Compound; Space group; Case; Functional; Remark; Result
free pair of neutral helium and manganese atoms; -; lowest-energy state found, classical scattering from the repulsive branch, as a function of c.m. collision energy; scalar-relativistic PBE0; not checked against measurements; "momentum-transfer cross section at 100 eV 1.19 Å²; momentum-transfer cross section at 300 eV 0.562 Å²; momentum-transfer cross section at 1000 eV 0.220 Å²; momentum-transfer cross section at 3000 eV 0.0742 Å²"
Ni(dmap) adsorbed on Ni(111); -; dmap: 1-dimethylamino-2-propoxide; r2SCAN+rVV10//rev-vdW-DF2; the same calculation in rev-vdW-DF2 missed its lab check; formation energy relative to Ni(s), CH4(g), H2O(g), NH3(g) and H2(g) 4.16 eV
the gas-phase reaction WBr4 + H2 → WHBr3 + HBr; -; -; PBE0-D3(BJ); not checked against measurements; "298 K reaction enthalpy 108.0 kJ/mol; reaction entropy ΔS_r (298 K, 1 bar) 45 J/(mol K)"
NiSi; Pnma; free-standing 0.5 nm thick (010) film, 3 atomic layers, 300 K, current along [001]; PBEsol on rescaled r2SCAN geometries; not checked against measurements; "conductance per unit width in the ballistic limit (Fermi energy shifted by -0.2 eV) 4.09 G₀/nm; conductance per unit width in the ballistic limit (Fermi energy shifted by -0.1 eV) 4.13 G₀/nm; conductance per unit width in the ballistic limit (Fermi energy shifted by +0.1 eV) 5.22 G₀/nm; conductance per unit width in the ballistic limit (Fermi energy shifted by +0.2 eV) 5.67 G₀/nm"
the gas-phase dissociative ionization e⁻ + InH2I → InHI + H⁺ + 2 e⁻; -; -; PBE0-D3(BJ)//ωB97X-D3(BJ); not checked against measurements; thermochemical reaction threshold ΔE(0 K) 16.38 eV
a-TiO2 with an OH site density of 4.1 sites/nm²; -; "reaction O-H* + HfCl4 → O-HfCl3* + HCl at a full inhibitor layer of butanethiol (bound by BuSH + OH* → C4H9S* + H2O; 2.7 per nm²), 1.46 nm² supercell, gas pressure 10 Pa"; transition-state theory on HSE06-D3(BJ)//r2SCAN+rVV10; "not checked against measurements; an unconfirmed saddle; one patch of a glass that a learned potential made; with estimated vibrations"; "log₁₀ of the net reaction rate per surface site (s⁻¹) at 150 °C, side reactions ignored -1.5; log₁₀ of the net reaction rate per surface site (s⁻¹) at 250 °C, side reactions ignored 1.8; log₁₀ of the net reaction rate per surface site (s⁻¹) at 350 °C, side reactions ignored 3.7"
clean (110) facet of W; -; "reaction HfCp(NMe2)3 → C11H22HfN3* + H* (by C-H scission; HfCp(NMe2)3 = (cyclopentadienyl)tris(dimethylamido)hafnium) at a full inhibitor layer of acetylacetone (enol) (bound by Hacac → C5H7O2* + ½ H2; 2.7 per nm²), 1.48 nm² supercell, gas pressure 10 Pa"; transition-state theory on optB88-vdW//r2SCAN+rVV10; "not checked against measurements; a product has no bond to the surface, and might desorb; assumes that the H is carried off; with estimated vibrations"; "log₁₀ of the net reaction rate per surface site (s⁻¹) at 150 °C, side reactions ignored -22.8; log₁₀ of the net reaction rate per surface site (s⁻¹) at 250 °C, side reactions ignored -19.8; log₁₀ of the net reaction rate per surface site (s⁻¹) at 350 °C, side reactions ignored -17.7"
Al3Sc; Pm-3m; freestanding 0.24-nm-thick (111)-oriented thin film, 1 monolayer, 300 K, transport along [1-21]; PBEsol on rescaled r2SCAN geometries; not checked against measurements; "G_ball/W 2.52 G₀/nm; Sharvin conductance per unit cross section G_Sh/A 0.831 ×10¹⁵ S/m²; area-normalized ballistic conductance relative to bulk 1.47; ratio of electrical conductivity to that of the bulk for a common constant relaxation time 0.902"
(111)-oriented CoSi2 with a bare surface ending in the atomic planes Si, Co, Si; -; S atom (bonded to H and C, and to Co of the surface) of intact adsorbed BuSH, at a coverage of 0.91/nm²; r2SCAN on r2SCAN+rVV10 geometries; -; "net Bader charge of the sulfur atom in the ground state -0.01 e; Bader atomic charge q(S) in the core-hole final state, hole charge counted -0.15 e; extra electrons in the adsorbate's Bader volumes with the core hole relative to the ground state (overestimate of charge transfer) 0.65"
c-BN; -; oxygen substitutional on nitrogen, spin-polarized, total moment 1 μB at charge state 0 and 0 μB at charge state -1; HSE06 + one-dimensional multiphonon theory; "one charge is never the lowest (negative U); such values missed their lab check badly, and real capture can be far faster"; "direct NMP electron capture cross section, 300 K, charge state 0 9.7e-18 cm²; direct NMP electron capture cross section, 150 K, charge state 0 9.4e-20 cm²; direct NMP electron capture cross section, 450 K, charge state 0 1.9e-16 cm²; electron capture coefficient C_n at 300 K by direct multiphonon capture, initial charge state 0 1.8e-10 cm³/s; activation energy of the electron capture cross-section near 300 K, charge state 0 0.21 eV"
Co(CO)2(NO)(a) → Co(CO)(NO)(a) + CO(a), CoSi(100), Co/Si termination; -; -; rev-vdW-DF2; this method missed its lab check; activation energy (E_a) relative to the adsorbed reactant state 0.10 eV
gaseous EtCp; -; name: ethylcyclopentadienyl radical; PBE0-D3(BJ)//ωB97X-D3(BJ); not checked against measurements; "vertical IP 7.88 eV; vertical electron affinity 1.36 eV; vertical electron detachment energy of the anion 1.82 eV"
CH3C(N)NCH2O adsorbed on Cu(111); -; -; r2SCAN+rVV10//rev-vdW-DF2; the same calculation in rev-vdW-DF2 missed its lab check; formation energy (gas-phase reference states: CH4, NH3, H2O, H2) 4.78 eV
NbRh; Pmma; r²SCAN geometry, b < c < a setting; DFT-HSE06; -; ballistic-limit conductance per cross-sectional area, current crossing the (111) plane 0.999 ×10¹⁵ S/m²
Au adatom on suspended single-layer 1H-MoS2 with a single Nb_Mo substitution; -; -; RPBE on r2SCAN+rVV10 geometries; not checked against measurements; penetration barrier through the sheet from the landing site 6.78 eV
amorphous gallium-zinc oxide (5:1 Ga:Zn); -; O atom (bonded to 2 Ga and 1 Zn at 1.77 to 1.88 Å), defect-free, melt-quenched sample 2; LAK on r2SCAN geometries; "such values missed their lab check; a learned potential made the glass"; C_Q(¹⁷O) 4.69 MHz